Rb2AcF5 in Cmcm
functional: PBE0
calculated E$_g$ (direct): 8.23 eV
calculated electronic band gap E$_g$ with SOC included: 8.05 eV
theoretical density: 5.05 g/cm^3
formation energy ΔE$_{cp}$ relative to the most competing phases: 72 meV per atom

monoclinic CoGeO$_3$
functional: r2SCAN+U
incompressibility: 136 GPa

tetragonal TaCu$_6$O$_8$ in #97
functional: r²SCAN
theoretical density: 6.02 g/cm^3
formation energy ΔE$_{cp}$ relative to the most competing phases: 124 meV per atom
cohesion energy: 4.77 eV atom⁻¹
density of states at the Fermi energy: 0.31 per eV per atom

rhombohedral Mo$_3$W$_4$NiS$_{14}$ in #146
functional: r2SCAN+rVV10
net magnetization: 0.00 μ_B/atom

tetragonal Nb$_5$Si$_3$ in #140
functional: r²SCAN
average vacancy-set energy: 2.21 eV

hexagonal Pb$_2$Hf$_5$B$_8$ in #187
functional: r²SCAN
mean specific surface energy of the Wulff polyhedron: 0.39 J m⁻²
largest {hkl} Wulff area fraction: 89 %
equilibrium crystal shape (ECS) flatness: 14.75
crystal elongation from the Wulff construction: 1
equilibrium morphology sphericity: 0.35

monoclinic TiBa$_2$O$_4$ in #14
functional: r2SCAN+rVV10
net magnetization: 0.00 μ_B/atom

rhombohedral Mg$_{45}$ScY$_{12}$ in #160
functional: r²SCAN
modulus of rigidity: 25 GPa
elastic modulus (E): 63 GPa